Simulation summary

| formula | case | method | remark | result |
|---|---|---|---|---|
| a-In-Ga-O (cation ratio In:Ga = 2:1) | O atom (bonded to 2 In and 1 Ga; 3.25 Å from the defect) at an O vacancy holding one H (charge -1; as H on metal; the missing O was bonded to 2 In and 1 Ga; nearest metals In at 1.9 Å, In at 2.0 Å, Ga at 2.8 Å, In at 3.4 Å and In at 3.4 Å) | LAK on r²SCAN geometries | such values missed their lab check; a learned potential made the glass; it may ionize in a larger cell; metals trap two of the electrons, and in HSE06 such forms are almost never as stable as charge +1; includes a lasting rearrangement of the glass | C_Q (e²qQ/h) of ¹⁷O 4.36 MHz |
| bare ruthenium (0001) substrate | band of the Ru-C stretch of CH bonded to two C and Ru (mixed with the skeletal bend at CH bonded to two C and Ru; the lower in wavenumber of 2 such; 2 modes per cell) at the reacting site after the step RuCp2 → Ru(C5H5)* + C5H5*, simulation cell of 1.0 nm² | r²SCAN+rVV10 | the product may have lower forms | ⟨d⟩ of the stretching bonds 2.272 Å; axial component of the bond's Cartesian interatomic force constant 3.6 eV/Å²; portion of the band attributable to the stated motion 66 % |